Computed values

Task: estimate the r2SCAN result for Pd4MgSb [C2/m, No. 12].
Answer: density of states within about 0.4 eV of the Fermi level 0.365 states/eV per atom